With DFT-PBEsol, we obtain for α-gallium oxide (R-3c) a relative energy vs. the C2/m polymorph of 7.17 meV/atom.